At the HSE06 level, a Ga dopant on a Si site (site 1 of 2) in keatite (SiO2) (1/12 substitution) (remark: doubtful: it includes the strain energy of another functional's geometry) shows a substitution energy of 6.7 eV. At the r2SCAN+rVV10 level, a Mn dopant on a W site in tetragonal BaWO4 (1/4 substitution) shows a substitution energy of 4.2 eV. According to r2SCAN, a Pd dopant on an Ir site in Ir2Co3 (I4/mmm) (1/10 substitution) (remark: doubtful) has a substitution energy of 0.2 eV. At the HSE06 level, a P dopant on a Se site in Zn4S3Se (P63mc) (1/6 substitution) (remark: doubtful: it includes the strain energy of another functional's geometry) shows a substitution energy of 2.4 eV. According to HSE06, a Sb dopant on a Te site (next to 5 Ba and 1 Ca) in Ba3CaTe4 (Cmmm) (1/16 substitution) (remark: doubtful: it includes the strain energy of another functional's geometry) has a substitution energy of 2.7 eV. According to LDA, an In dopant on an Ag site in AuAg2Sn (P4/mmm) (1/16 substitution) (remark: doubtful: it includes the strain energy of another functional's geometry) has a substitution energy of 0.1 eV. At the optB88-vdW level, Bi substituting for Sn (site 2 of 2) in MgSn4Se5 (C2/m) (1 in 12) (remark: doubtful: it includes the strain energy of another functional's geometry) shows a substitution energy of 0.7 eV. At the PBEsol level, a Sn dopant on a W site (11-fold site) in WAl4 (Cm) (1/6 substitution) shows a substitution energy of 2.1 eV. According to HSE06, a Bi dopant on a Nb site in double perovskite Sr2AlNbO6 (1/4 substitution) (remark: doubtful: it includes the strain energy of another functional's geometry) has a substitution energy of 8.5 eV. At the r2SCAN+D3(BJ) level, a Sb dopant on an In site in chalcopyrite CuInSe2 (I-42d) (1/8 substitution) (remark: doubtful: it includes the strain energy of another functional's geometry) shows a substitution energy of 2.1 eV. At the r2SCAN+rVV10 level, an Au dopant on an Ag site in TiAg2Al9 (P4/mmm) (1/8 substitution) (remark: doubtful: it includes the strain energy of another functional's geometry) shows a substitution energy of -0.7 eV. At the r2SCAN level, Au substituting for Mn in Heusler Co2MnGa (Fm-3m) (1 in 8) shows a substitution energy of 1.4 eV. According to HSE06, Sb substituting for Pd in Pd (Fm-3m) (1 in 27) (remark: doubtful: it includes the strain energy of another functional's geometry) has a substitution energy of -3.1 eV. According to LDA, a Ni dopant on a Cr site (site 2 of 3) in Cr5B6 (Cmmm) (1/20 substitution) (remark: doubtful: it includes the strain energy of another functional's geometry) has a substitution energy of 0.9 eV. At the r2SCAN level, a Sn dopant on a Mg site (site 3 of 3) in Mg5Ag6Al (C2/m) (1/10 substitution) shows a substitution energy of 0.6 eV. According to HSE06, a Hg dopant on an In site in InFeB2O6 (R-3) (1/7 substitution) (remark: not the ground state; doubtful: it includes the strain energy of another functional's geometry) has a substitution energy of 5.6 eV. At the r2SCAN+SOC level, Si substituting for Al in Sc3InAl2N6 (Pmmm) (1 in 8) (remark: doubtful: it includes the strain energy of another functional's geometry) shows a substitution energy of 2.3 eV. At the rVV10 level, a P dopant on an As site (3-fold site) in As2Te3 (P-1) (1/20 substitution) shows a substitution energy of 0.4 eV. According to AM05, an Y dopant on a Sc site (9-fold site) in Sc4N2Te3 (Pnma) (1/16 substitution) (remark: doubtful: it includes the strain energy of another functional's geometry) has a substitution energy of -0.1 eV. At the PBEsol level, a Co dopant on a Ti site in TiAu4 (C2/m) (1/6 substitution) shows a substitution energy of 2.4 eV. At the r2SCAN+D3(BJ)-ATM level, Ti substituting for V in VWSn (I4/mmm) (1 in 10) shows a substitution energy of -0.2 eV. At the PET-OMat-S (machine-learned potential) level, B substituting for Ge in Tl2GeSe3 (P-1) (1 in 6) shows a substitution energy of 1.1 eV. According to HSE06, an Au dopant on a Cu site (next to 6 Cu and 6 Ir) in Ir3PtCu4 (C2/m) (1/16 substitution) has a substitution energy of 0.2 eV. According to PBEsol, a Co dopant on a B site (site 4 of 4) in β-B3Si (1/48 substitution) (remark: doubtful: the cell isn't fully relaxed) has a substitution energy of 2.2 eV. According to MACE-MPA-0 (machine-learned potential), Hg substituting for Ga (site 1 of 3) in Ca4MgGa3 (P4/mmm) (1 in 12) has a substitution energy of 0.0 eV. According to HSE06, a P dopant on a Se site (4-fold site) in PbCd3Se2Te2 (Cm) (1/8 substitution) (remark: doubtful: it includes the strain energy of another functional's geometry) has a substitution energy of 1.9 eV. At the PET-OMat-S+D3(BJ) (machine-learned potential) level, Ir substituting for Sn in SnS2 (I41/amd) (1 in 8) shows a substitution energy of 0.2 eV. According to r2SCAN+rVV10, Pb substituting for Hf in cotunnite HfO2 (Pnma) (1 in 8) has a substitution energy of 8.9 eV. At the r2SCAN level, Si substituting for P in AcZnPO (P4/nmm) (1 in 8) shows a substitution energy of 2.1 eV. According to PET-MAD-S 1.6 (machine-learned potential), a Zn dopant on a Pd site in Rh7Pd (Fm-3m) (1/4 substitution) has a substitution energy of -1.0 eV. At the LDA level, Li substituting for Mo in γ-MoC (P-6m2) (1 in 18) (remark: doubtful: it includes the strain energy of another functional's geometry) shows a substitution energy of 3.9 eV. At the PET-MAD-S 1.6 (machine-learned potential) level, Bi substituting for Pb in Y3PbC (Pm-3m) (1 in 8) shows a substitution energy of 0.1 eV.